DFT results

| Crystal | Space group | Case | Method | Remark | Result |
|---|---|---|---|---|---|
| GaB₂N₂Sb | P3m1, No. 156 | - | r2SCAN+rVV10 | - | mean density of states in a window of roughly ±0.2 eV centred on E_F 0.153 states/eV per atom |
| TaHfN₂ | P6̄m2, No. 187 | at 2 GPa | LAK | - | mean density of states in a window of roughly ±0.2 eV centred on E_F 0.320 states/eV per atom; average Fermi velocity 5.010 10⁵ m/s |
| NbZrPbBaO₆ | Pmm2, No. 25 | - | LDA | - | mean density of states in a window of roughly ±0.2 eV centred on E_F 0.290 states/eV per atom |
| ScLa₃Ge₃ | P6̄m2, No. 187 | at 1.5 GPa | LDA | doubtful | mean density of states in a window of roughly ±0.2 eV centred on E_F 0.440 states/eV per atom |
| WSiC₂ | P3m1, No. 156 | shear strain of +4.5% between the [11̄00] and [0001] directions | PBE | - | mean density of states in a window of roughly ±0.2 eV centred on E_F 0.321 states/eV per atom |
| TiTe₂ | - | isolated sheet | r2SCAN+SOC | - | mean density of states in a window of roughly ±0.2 eV centred on E_F 0.386 states/eV per atom |
| cubic Laves phase Al₂La | - | at 6 GPa | PBEsol | - | mean density of states in a window of roughly ±0.2 eV centred on E_F 0.592 states/eV per atom |
| A15 W | - | - | r2SCAN | - | mean density of states in a window of roughly ±0.2 eV centred on E_F 0.270 states/eV per atom; energy relative to fcc -448.9 meV per atom |
| FeMnSr₂O₆ | P4/mmm, No. 123 | - | PBEsol | - | mean density of states in a window of roughly ±0.2 eV centred on E_F 0.275 states/eV per atom; spin polarization ratio near the Fermi energy 32.24 %; largest local magnetic moment (spin contribution) 2.791 μB |
| ZnTe | P6₃/mmc, No. 194 | cell parameters taken from MnTe | PW91 | - | mean density of states in a window of roughly ±0.2 eV centred on E_F 0.269 states/eV per atom; average Fermi velocity 4.869 10⁵ m/s |
| NbAlPbLaO₆ | F4̄3m, No. 216 | biaxially strained by -4.5% in the (001) plane, cell otherwise fixed | r2SCAN+rVV10 | - | mean density of states in a window of roughly ±0.2 eV centred on E_F 0.445 states/eV per atom |
| ordered TiSi₀.₅Ge₀.₅ | C2/m, No. 12 | - | r2SCAN+rVV10 | - | mean density of states in a window of roughly ±0.2 eV centred on E_F 0.489 states/eV per atom; average Fermi velocity 3.653 10⁵ m/s |
| LaMnGa2 | P4/mmm | -1.2% biaxial strain in the (001) plane | r2SCAN | - | mean density of states in a window of roughly ±0.2 eV centred on E_F 0.450 states/eV per atom; average Fermi velocity 4.502 10⁵ m/s; spin polarization ratio near the Fermi energy -23.64 %; largest local magnetic moment (spin contribution) 3.710 μB |
| TaSi₃C₂Ge₂ | Cm, No. 8 | - | PBE | - | mean density of states in a window of roughly ±0.2 eV centred on E_F 0.249 states/eV per atom |
| Al₂CoRu | P4/mmm, No. 123 | - | LDA | - | mean density of states in a window of roughly ±0.2 eV centred on E_F 0.607 states/eV per atom; average Fermi velocity 3.735 10⁵ m/s |
| MnPtSb | F-43m | - | PBEsol | - | mean density of states in a window of roughly ±0.2 eV centred on E_F 0.266 states/eV per atom; average Fermi velocity 7.713 10⁵ m/s; spin polarization ratio near the Fermi energy 83.96 %; polycrystalline shear modulus in the Voigt-Reuss-Hill approximation 31.62 GPa; E_VRH 87.77 GPa; stiffness matrix element C11 158.1 GPa |
| PtHfSi₄ | Amm2, No. 38 | at 4 GPa | PW91 | - | mean density of states in a window of roughly ±0.2 eV centred on E_F 0.461 states/eV per atom |
| BiTiI | P3m1, No. 156 | at 1 GPa | rVV10 | - | mean density of states in a window of roughly ±0.2 eV centred on E_F 1.415 states/eV per atom; average Fermi velocity 1.409 10⁵ m/s |
| Al₃NPSb | P3m1, No. 156 | uniaxially strained by +3% along [112̄0], zero transverse strain | TPSS | - | mean density of states in a window of roughly ±0.2 eV centred on E_F 0.232 states/eV per atom; elastic strain energy 4.974 meV per atom; longitudinal stress in uniaxial tension (+) or compression (−) 2.866 GPa |
| Ru2Rh | C2/c | +2.4% uniaxial strain along [001] | rVV10 | - | mean density of states in a window of roughly ±0.2 eV centred on E_F 0.905 states/eV per atom |
| Ta2RuFe | P4/mmm | - | PBEsol | - | mean density of states in a window of roughly ±0.2 eV centred on E_F 0.688 states/eV per atom; average Fermi velocity 3.746 10⁵ m/s; spin polarization ratio near the Fermi energy 37.88 %; largest local magnetic moment (spin contribution) 1.432 μB |
| Ti2Fe4SnC | P4/mmm | - | PBE | doubtful | mean density of states in a window of roughly ±0.2 eV centred on E_F 0.302 states/eV per atom |
| Fe₄Pt | I4/mmm, No. 139 | - | PBEsol | - | mean density of states in a window of roughly ±0.2 eV centred on E_F 1.076 states/eV per atom; spin polarization ratio near the Fermi energy -44.49 %; largest local magnetic moment (spin contribution) 2.742 μB |
| AgPt₃ | Pm3̄m, No. 221 | cell parameters taken from Pt₃Zn | PBE+rVV10L | doubtful | mean density of states in a window of roughly ±0.2 eV centred on E_F 0.883 states/eV per atom |